DFT results

[HSE06 + SOC] tetragonal ZrTi2Ni4Sb4 (I-42m, tetragonal), electrons in the conduction band: Seebeck coefficient at 600 K and a carrier concentration of 1e+18 cm⁻³ = -649 μV K⁻¹, Seebeck coefficient at 600 K and a carrier concentration of 1e+19 cm⁻³ = -454 μV K⁻¹, Seebeck coefficient at 600 K and a carrier concentration of 1e+20 cm⁻³ = -261 μV K⁻¹, Seebeck coefficient at 600 K and a carrier concentration of 1e+21 cm⁻³ = -101 μV K⁻¹
[DFT (r2SCAN)] orthorhombic DyIrSi (Pnma, orthorhombic): vibrational Helmholtz free energy at 50 K = 32 meV atom⁻¹, vibrational Helmholtz free energy at 100 K = 28 meV atom⁻¹, vibrational Helmholtz free energy at 200 K = 9 meV atom⁻¹, vibrational Helmholtz free energy at 298 K = -22 meV atom⁻¹, vibrational Helmholtz free energy at 600 K = -156 meV atom⁻¹, vibrational Helmholtz free energy at 1000 K = -395 meV atom⁻¹
[DFT (r2SCAN)] hexagonal AuAlS2 (P63/mmc, hexagonal) (remark: without LO-TO splitting): highest Γ-point phonon frequency = 504 1/cm
[DFT (r2SCAN)] tetragonal Sc3SnO (P4/mbm, tetragonal): thermal pressure slope ∂Pth/∂T along a at 300 K = 4.3 MPa/K, ∂Pb/∂T at constant strain at 300 K = 4.3 MPa/K, thermal pressure slope ∂Pth/∂T along c at 300 K = 2.2 MPa/K
[r2SCAN + SOC] monoclinic Ca2InVO6 (P21/c, monoclinic), hole transport: maximum power factor divided by relaxation time at 300 K = 19 ×10¹⁰ W/(m K² s), maximum power factor divided by relaxation time at 600 K = 20 ×10¹⁰ W/(m K² s), maximum power factor divided by relaxation time at 900 K = 20 ×10¹⁰ W/(m K² s)
[r2SCAN + SOC] trigonal Cs2PtC2 (P-3m1, trigonal) (remark: The undoped crystal's own electrons and holes change the coefficient by 10 μV/K or more up to 10¹⁸ per cm³ at 900 K, and the second set's often at heavier doping and lower temperature too. Those values hang on the gap, and on giving electrons and holes the same relaxation time. r2SCAN usually makes a gap too narrow. HSE06 gives these bands a gap of 1.53 eV): undoped electrical conductivity over relaxation time along the a axis at 600 K = 0.00024 ×10¹⁸ per Ω m s, undoped electrical conductivity over relaxation time along the a axis at 900 K = 0.0077 ×10¹⁸ per Ω m s, conductivity-to-relaxation-time ratio (undoped, c direction, 600 K) = 0.0037 ×10¹⁸ per Ω m s, conductivity-to-relaxation-time ratio (undoped, c direction, 900 K) = 0.15 ×10¹⁸ per Ω m s
[r2SCAN+U] monoclinic Y2AlVO6 (P21/c, monoclinic): Y-projected ⟨ωph⟩ = 184 1/cm, Al-projected ⟨ωph⟩ = 415 1/cm, V-projected ⟨ωph⟩ = 320 1/cm, O-projected ⟨ωph⟩ = 445 1/cm
[r2SCAN+rVV10] monoclinic Ga3AsSe3 (Cm, monoclinic), 300 K: κph = 8.1 W/(m K), lattice thermal conductivity without isotope scattering = 8.4 W/(m K), polycrystalline lattice thermal conductivity (100 nm grain size) = 4.8 W/(m K), lattice heat diffusivity = 5.0 mm²/s, volumetric heat capacity at constant volume = 1.61 MJ/(m³ K), heat-capacity-weighted relative anharmonic linewidth (% of phonon frequency) = 0.78